With DFT (r2SCAN), we obtain for Cu2ZnGeTe4 (space group I-42m) (-1.5% uniaxial strain along [001]) a volume of 27.1 Å³ per atom.
Calculations on Cd6HgTe7 (space group R3m) (-3% uniaxial strain along [0001]) with PET-OMat-S (machine-learned potential) yield a volume of 36.0 Å³ per atom.
With PET-MAD-S 1.6 (machine-learned potential), we obtain for ordered Zr5Al0.5Ga0.5Sb3 (space group P-31m, trigonal) a bulk modulus of 102 GPa.
Calculations on VNbMo2 (space group P2/m, monoclinic) with revPBE yield a density of states within about 0.2 eV of the Fermi level of 0.788 states/eV per atom and a mean Fermi velocity of 4.921 10⁵ m/s.
With DFT-PBE, we obtain for a free-standing 2D crystal of SnW2S5Se a density of states within about 0.2 eV of the Fermi level of 0.230 states/eV per atom.
Calculations on Ni2AuGe (space group Fm-3m) with SCAN yield a density of states within about 0.2 eV of the Fermi level of 0.532 states/eV per atom and a mean Fermi velocity of 6.409 10⁵ m/s.
With DFT (LDA), we obtain for Pb4HgSe5 (space group I4/mmm, tetragonal) a formation energy of -0.50 eV per atom.
Calculations on Cu3In2ScO6 (space group P-3m1, trigonal) with DFT-PBEsol yield a calculated smallest direct gap of 0.845 eV.
With MACE-MPA-0 (machine-learned potential), we obtain for TiTaGe4 (space group F222, orthorhombic) (under biaxial strain of +0.5% in the (100) plane) a volume of 16.2 Å³ per atom.
With MACE-MPA-0 (machine-learned potential), we obtain for Fe7Co (space group P2/m) a volume of 11.8 Å³ per atom.
With SCAN, we obtain for SnZrWSe6 (space group P3m1) (at 6 GPa) a density of states within about 0.2 eV of the Fermi level of 0.211 states/eV per atom.
Calculations on ordered CdSe0.5Te0.5 (space group R3m, rhombohedral) (under biaxial strain of +2% in the (0001) plane) with r2SCAN+rVV10 yield a lowest optical phonon at the zone centre (negative if imaginary) of 29.82 cm⁻¹.
With DFT-PBE, we obtain for germanium dioxide (GeO2) (space group C2/c, monoclinic) a lattice constant a of 9.225 Å, a lattice constant b of 5.074 Å, a lattice constant c of 9.288 Å, a density of 3.481 g/cm³, a mean distance to the nearest neighbour of 1.753 Å and a β of the conventional cell of 113.3 °. When GeO2 (phase not stated) is measured, the density is 4.228 g/cm³ (given as specific gravity).
Calculations on ReFePdNi5 (space group P4/mmm, tetragonal) with DFT-PBEsol yield a density of states within about 0.2 eV of the Fermi level of 1.340 states/eV per atom, a spin polarisation near the Fermi level of -33.32 % and a largest spin moment on one atom of 2.973 μB.
Calculations on Sn (space group Fm-3m) with LAK (remark: doubtful) yield a mean Fermi velocity of 15.23 10⁵ m/s.
Calculations on LiAgCl2 (space group R-3m, rhombohedral) (-3% uniaxial deformation along [0001]) with DFT-PBE yield a mean electron effective mass of 0.39 electron masses.
With DFT-PBE, we obtain for NaBiPb2O6 (space group P4mm) (remark: doubtful) a hole mass (harmonic mean over directions) of 1.883 m_e.
Calculations on ZrSi5N8 (space group I-4, tetragonal) with PET-MAD-S 1.6 (machine-learned potential) yield a lowest optical phonon at the zone centre (negative if imaginary) of 89.86 cm⁻¹.
Calculations on CaCuF4 (space group I4/mcm, tetragonal) (at the lattice parameters of CaFeF4) with DFT-PBE yield a net magnetic moment of 0.17 μB per atom.
Calculations on ordered Si1.5Ge1.5N4 (space group Cc, monoclinic) (applied [001]–[010] shear of +5.4%) with SevenNet-l3i5 (machine-learned potential) yield an energy relative to the unstrained cell of 10.47 meV/atom and a shear stress of 5.325 GPa.
With WC, we obtain for Ge2ZnH6 (space group I4/mmm, tetragonal) (remark: doubtful: it includes the strain energy of another functional's geometry) a formation energy of 0.44 eV per atom.
With DFT-PBEsol, we obtain for MnFe3 (space group P2/m, monoclinic) (applied [001]–[010] shear of +1.12%) a mean distance to the nearest neighbour of 2.389 Å, a shortest distance from Mn to its first shell of neighbours of 2.389 Å and a longest distance from Mn to its first shell of neighbours of 2.422 Å.
With DFT-PBE, we obtain for Sc11IrCo3 (space group Fm-3m, cubic) a lattice constant a of 13.25 Å.
Calculations on La2YAlO6 (space group C2/m, monoclinic) with DFT (LDA) yield a volume of 12.6 Å³ per atom.